First-principles data

crystal	symmetry	case	method	remark	result	lab value
RuCaSi$_3$	#107	-	r2SCAN meta-GGA	-	ΔE$_f$ -0.49 eV atom⁻¹	-
Ca3YO4	R-3m	-	r2SCAN meta-GGA	-	optical transmission window width above the lowest-energy plasmon 3.15 eV; hyperbolic bandwidth 0.96 eV; C*$_{ab}$ 75; lightness index L* 60; color coordinate a* 48; CIE 1976 colour parameter b* 57	-
TlAlTe2	I4/mcm	-	r²SCAN+rVV10	-	ΔE$_f$ -0.55 eV atom⁻¹	-
Ga5Al3As8	P-4	-	HSEsol	without LO-TO splitting	highest phonon wavenumber at q = 0 (without LO–TO splitting) 378 cm^-1	-
Ti$_6$HfBa$_7$O$_{21}$	#146	-	r2SCAN meta-GGA	-	lowest eigenvalue of the piezoelectric strain tensor d$_{3jk}$ (field along polar axis 3) 5.2 pC/N; maximum thickness-shear mode (TSM) coupling k² 64.3 %; highest e$_{31}$,f of a substrate-clamped film 8.04 C/m²; max. harvester FoM e$_{31}$,f²/ε 69.0 GPa	-
Rh$_3$Y$_4$	#166	-	r2SCAN meta-GGA	-	mass density 7.01 g/cm3; energy of cohesion 5.47 eV atom⁻¹; electronic density of states at the Fermi level N(E$_F$) 0.463 per eV per atom	-
WVKO$_6$	#9	-	r2SCAN meta-GGA	-	ΔE$_f$ -2.44 eV atom⁻¹	-
WTa$_2$MgDy$_2$N$_6$ (001) surface	#63	-	r2SCAN meta-GGA	-	surface energy per unit area 2.11 J m-2	-
NdTlSe$_2$	#166	carriers: holes	PBEsol, with HSE06's band energies	-	hole mobility along the highest-mobility axis (full matrix elements) 160 cm²/(V s); basal-plane hole mobility (tetragonal, trigonal or hexagonal crystal) 110 cm²/(V s); hole mobility μ$_h$ along the tetragonal, trigonal or hexagonal c axis 160 cm²/(V s); weighted hole mobility μ(m*$_{DOS}$/m$_e$)^(3/2) 17 cm²/(V s); hole momentum relaxation time 19 fs; magnitude of the Seebeck coefficient at a hole concentration of 10¹⁸ cm⁻³ in that model 310 μV/K	-
Zn3Al	R-3m	-	r2SCAN meta-GGA	-	K$_0$ 88 GPa	-
L-SbOF	Pnma	-	HSE06 hybrid DFT	-	theoretical minimum direct band gap 4.58 eV; theoretical band gap including spin-orbit coupling 4.24 eV	-
MgBeSiO4	Pnma	(010) surface	r2SCAN meta-GGA	-	surface energy per unit area 1.63 J m-2	-
CdZnTeS	P3m1	pair: Cd Zn	a learned potential	-	lowest two-atom swap energy from a machine-learned potential (MLIP-relaxed cells, no DFT relaxation) 0.20 eV; ΔE of the lowest-energy other atomic arrangement vs. the reference crystal by machine-learning force field (minimal cells, or any cell if clearly more stable than the reference, MLFF-relaxed and not DFT-relaxed) 36 meV per atom	-
AlGaSb$_2$	#115	-	HSEsol	-	average volume per atom 28.4 Å³/atom	-
Pr23Os7Tl4	P63mc	-	r2SCAN meta-GGA	-	lowest plasma frequency ω$_p$ along any direction 0.76 eV; max. eigenvalue of the ω$_p$ tensor 1.00 eV; a-axis plasma frequency 0.76 eV; Drude plasma frequency for E ∥ b 0.76 eV; plasma frequency along the c axis 1.00 eV; Fermi velocity v$_F$ 0.93 10⁵ m/s	-
Mg4Te3S	P3m1	-	r²SCAN+rVV10	-	shear modulus 14 GPa; Young's modulus E 37 GPa	-
1T-SnSe$_2$	#164	-	r2SCAN meta-GGA	-	ion-clamped dielectric constant (r²SCAN) 9.22	electronic permittivity = 9.4 (along c, infrared reflectivity)
BeBa$_3$Te$_2$S$_3$	#193	-	r²SCAN+rVV10	-	mass density 4.77 g/cm3; energy of cohesion 4.51 eV atom⁻¹; electronic density of states at the Fermi level N(E$_F$) 0.117 per eV per atom	-
Ag2CdSnSe4	Pmn21	-	r2SCAN meta-GGA	-	magnetic moment per atom 0.00 μB per atom	-
AlTc$_3$Mo$_2$W (107) surface	#123	-	DFT (PBEsol)	-	surface energy per unit area 3.00 J m-2	-
ScCa$_2$O$_3$	#71	-	r²SCAN with the coupling to phonons	-	Sommerfeld coefficient γ (r2SCAN, SOC-corrected where applicable) 5.22 mJ/(mol K²)	-
OF2	Imm2	(013) surface	r²SCAN+rVV10	-	surface energy per unit area 0.11 J m-2	-
NaBaN	P213	-	r2SCAN meta-GGA	-	magnetic moment per atom 0.00 μB per atom	-
SnCuPdMg$_2$Sb	#160	-	r²SCAN+rVV10	-	mass density 6.35 g/cm3; E$_{compound}$ − E$_{competing}$ phases 22 meV per atom; energy of cohesion 3.50 eV atom⁻¹; electronic density of states at the Fermi level N(E$_F$) 0.38 per eV per atom	-
TiHf$_2$O$_6$	#136	-	HSE06 hybrid DFT	-	theoretical minimum direct band gap 4.36 eV; theoretical band gap including spin-orbit coupling 4.31 eV	-
Zn$_3$Ag (111) surface	#221	-	r2SCAN meta-GGA	-	surface energy per unit area 0.64 J m-2	-
Al$_5$CuTi$_2$	#123	-	DFT (PBEsol)	-	K$_0$ 119 GPa	-
Ga3Rh5O12	R3	-	r2SCAN meta-GGA	-	shear modulus 102 GPa; Young's modulus E 269 GPa	-
Ti$_3$ZrCa$_4$Si$_4$O$_{20}$	#2	-	PBE0	-	average volume per atom 11.8 Å³/atom	-
W3Si4O8S6	P-62m	temperature: 300	r²SCAN+rVV10	-	average lattice thermal conductivity κ$_L$ at room temperature without isotope scattering (Boltzmann transport equation, r2SCAN) 57.28 W m⁻¹ K⁻¹; four-phonon scattering rate of heat-carrying phonons normalized to their total rate at room temperature (Boltzmann equation, r2SCAN functional) 7.2 %; thermal-conductivity-weighted median phonon mean free path at room temperature from r2SCAN BTE calculations 170.8 nm	-
GeS (10$\bar{1}$1) surface	#186	-	r2SCAN meta-GGA	perhaps lowered by a distortion	surface energy per unit area 0.22 J m-2	-
AlCoFe$_4$Si$_4$ (10$\bar{1}$7) surface	#160	-	r2SCAN meta-GGA	-	surface energy per unit area 1.98 J m-2	-